Crystal  Symmetry  Functional  Result
orthorhombic Al₃As₂BP₂  Cmm2, No. 35  DFT-r2SCAN  lattice constant a 7.548 Å; lattice constant b 7.602 Å; c 5.359 Å; calculated density 3.279 g/cm3; average nearest-neighbor distance 2.205 Å
In2Ga3Al2P7  R3m  DFT-r2SCAN  lattice constant a 3.947 Å; c 67.90 Å; calculated density 3.858 g/cm3; average nearest-neighbor distance 2.383 Å; minimum first-shell distance around Ga 2.349 Å; longest Ga bond length in the first coordination shell 2.403 Å